| Formula | System | Functional | Remark | Result |
|---|---|---|---|---|
| SiO2(101) (α-cristobalite, single SiOH: 4.9 nm⁻²) | Cl atom (in Cl4W; bonded to W; Cl-W 2.29 Å; one of 2 alike) of the adsorbed product of the step O-H* + WCl5 → O-WCl4* + HCl, coverage 0.61 per nm² | r2SCAN on r2SCAN+rVV10 geometries | the product may have lower forms | ground-state QTAIM charge of Cl -0.46 e; Bader charge of Cl with the core hole (hole charge included) 0.11 e; increase in the adsorbate's Bader electron population with the core hole (an overestimate of the charge transfer) 0.14 |
| melt-quenched amorphous InGaZnO4 (quench rate 3 K/ps) | O atom (bonded to 2 In and 3 Zn; to 2 In and 2 Zn without the defect; 2.66 Å from the defect) at an O vacancy holding one H (charge -1; as H on metal; the missing O was bonded to 1 In, 1 Ga and 2 Zn; nearest metals Zn at 1.6 Å, Zn at 1.9 Å, Ga at 2.2 Å, In at 2.6 Å and Ga at 3.0 Å) | r2SCAN meta-GGA | not checked against measurements; a learned potential made the glass; metals trap two of the electrons, and in HSE06 such forms are almost never as stable as charge +1; without the cell's charged background, about 0.2 eV higher per unit of positive charge; with the core hole its sign may differ | O 1s binding energy shift in the initial-state approximation, relative to the O mean in the pristine film 0.12 eV; initial-state contribution to the O 1s binding energy shift, referenced to the same atom with no defect present 0.25 eV |
| Mg_Ni substitutional defect 4.4 Å beneath the Ni-terminated (100) surface of δ-Ni2Si | axes b < a < c | rev-vdW-DF2 | - | z(Mg) − z(top atoms of clean surface) -4.27 Å; Δr(Mg) relative to the lattice site 0.20 Å; Mg–Ni NN distance 2.51 Å; Mg–Si NN distance 2.57 Å; QTAIM charge of Mg 1.52 e; maximum atomic displacement d_max in the host 0.28 Å |
| thermal ALD of Ru on Ru(0001) from Ru(C6H6)(chd), then chd | doses: 10 Pa for 2 s then 100 Pa for 10 s, with 5 s purges, chd: 1,3-cyclohexadiene | a mean-field microkinetic model on RPBE//rev-vdW-DF2 (worse than guessing on published processes) | this model missed its lab check; the model has no sink for the precursor's carbon, so any that stays limits growth; no growth of Ru; that may be false, as this functional puts deposition too far uphill | net Ru deposition per ALD cycle at 100 °C 0.00 atoms/nm² |
| polar o-phase HfO2 with Si replacing 6.25% of the cations plane by plane, in adjacent cation planes normal to its b axis | stress-free, Hf30Si2O64 cell, single domain, axis 1 the long one and 3 along the polarization as counted from fluorite | r2SCAN+rVV10 | not checked against measurements; uncertain, as one strain is very soft; linear only in small strains | 33 component of the piezoelectric strain tensor d -2.8 pm/V; 31 component of the piezoelectric strain tensor d -4.6 pm/V; 32 component of the piezoelectric strain tensor d -5.2 pm/V; 15 component of the piezoelectric strain tensor d -14.4 pm/V; 24 component of the piezoelectric strain tensor d 3.7 pm/V |
| an extra Sb atom in amorphous SiO2 | mean over cells' lowest sites | PBEsol on r2SCAN geometries | not checked against measurements; a learned potential made the glass | transition level ε(3+/2+) measured from the VBM 0.50 eV; transition level ε(2+/+) measured from the VBM 1.32 eV; transition level ε(+/0) measured from the VBM 2.57 eV; transition level ε(0/-) measured from the VBM 4.38 eV |
| otherwise clean Si(001)-2×1, with its top layer of Ge | reaction SiH2Cl* → SiH2* + Cl* (decomposition of an adsorbed fragment; the group's Cl moves to a surface Ge atom that is three or more bonds from its site, and its Si atom bonds to a surface Ge atom that is two bonds from its site) at the two atoms of one dimer (Ge-SiH2Cl and Ge-Cl), 2.36 nm² cell | rev-vdW-DF2//r2SCAN+rVV10 | r2SCAN+rVV10 missed its lab check on barriers; a state with two lone dangling bonds may have a lower, spin-polarized form | energy barrier 0.82 eV; reverse activation energy 0.20 eV |
| (Mg, Ge)-codoped w-GaN with Mg on 12.5% and Ge on 12.5% of cation sites | stress-free, one quasi-random Ga36Mg6Ge6N48 cell | r2SCAN meta-GGA | the same calculation in r2SCAN+rVV10 missed its lab check | ε∞,⊥ 5.33; ε∞ (E ∥ c) 5.50 |
| disordered RuO2 layer on Ru(0001), with 3.8 OH per nm² (a model of ruthenium's native oxide) | reaction HfCl4 → HfCl3* + Cl* at a full inhibitor layer of bis(dimethylamino)dimethylsilane (bound by SiMe2(NMe2)2 + H* → SiC4H12N* + C2H7N; 1.9 per nm²), 1.57 nm² cell, gas at 10 Pa | transition-state theory on r2SCAN+rVV10 | not checked against measurements; one patch of a glass that a learned potential made; the product can fall back, so it assumes a further step that takes 1 s; with estimated vibrations | log₁₀ of the net reaction rate per surface site (s⁻¹) at 150 °C, side reactions ignored 4.2; log₁₀ of the net reaction rate per surface site (s⁻¹) at 250 °C, side reactions ignored 3.1; log₁₀ of the net reaction rate per surface site (s⁻¹) at 350 °C, side reactions ignored 0.3 |
| wurtzite AlN doped with 41.7% Sc on the cation sites, with the dopants aligned in continuous columns along the c axis | stress-free, Al28Sc20N48 cell | DFT (PBEsol) | the same calculation in r2SCAN+rVV10 missed its lab check | squared thickness-mode coupling factor k_t² 32.4 % |
| a-InGaZnO (In:Ga:Zn = 4:2:3) | Ga atom (neighbours O at 1.81, 1.84, 1.85 and 1.93 Å; nearest metal Ga at 3.15 Å; 3.72 Å from the defect) at interstitial H (charge +1; as a hydroxyl; nearest metals Ga at 2.3 Å, Zn at 2.4 Å, Ga at 2.8 Å, In at 3.1 Å and Zn at 3.2 Å) | LAK on r2SCAN geometries | such values missed their lab check; a learned potential made the glass | ⁷¹Ga quadrupolar coupling constant C_Q -19.2 MHz; EFG asymmetry parameter η 0.86 |
| CH3CCHCCH(a) → CH2CCHCCH(a) + H(a) on CoSi(100)-Co/Si | - | RPBE//rev-vdW-DF2 | - | Ea from the adsorbed reactant 1.03 eV |